{"formula": "CoHf2Ge2", "sg": "No. 127", "xc": "GGA-PBEsol", "remark": "without LO-TO splitting", "highest optical phonon frequency at Γ [cm-1]": 281}
{"formula": "AuPdV(110) slab", "sg": "No. 107", "case": "thickness t = 9.7 Å", "xc": "GGA-PBEsol", "surface energy γ [J m⁻²]": 1.9}
{"formula": "CdBa2P2", "sg": "No. 36", "xc": "GGA-PBEsol", "theoretical band gap [eV]": 0.7}
{"formula": "ZnSc3N2", "sg": "No. 194", "case": "Mg_Zn defect, sublattice concentration 1/8", "xc": "GGA-PBEsol", "lattice parameter a [angstrom]": 3.167, "unit-cell edge length c [angstrom]": 19.56, "average bond length at the dopant site (12 nearest neighbors) [angstrom]": 3.129, "relative variation of the volume per atom [%]": 1.199}
{"formula": "ZnMnSiO5", "sg": "P-1", "case": "neutral O vacancy (site 5 of 5), 32-atom cell, from the pure elements", "xc": "GGA-PBEsol", "remark": "not the ground state", "formation energy E_f [eV]": 3.2}
{"formula": "W3B", "sg": "No. 63", "case": "V_B^0 defect, simulation box of 24 atoms", "xc": "BLYP", "DOS near E_F (about ±0.4 eV) [states/eV per atom]": 0.597}
{"formula": "CsMg2Zn2As3", "sg": "P-4m2", "case": "Ba substituting for Cs, 1 in 4", "xc": "SOGGA11", "ΔE_sub [eV]": -0.8}
{"formula": "Ni7Co2", "case": "slab cut parallel to the (11-20) plane, ~8 Å thick ({211} of the parent cubic lattice)", "xc": "HSE", "DOS near E_F (about ±0.2 eV) [states/eV per atom]": 0.171, "spin polarization near E_F [%]": 15.81, "maximum site-projected spin moment [μB]": 2.091}